Simulation summary

Compound; Symmetry; Case; Theory; Surface energy per unit area [J/m2]
Mg₂RuO₄; P4₁22, tetragonal; (112) surface plane; DFT-r2SCAN; 1.72
KAgNi₂F₆; P4/mmm, tetragonal; (100) surface plane; r2SCAN+U; 0.59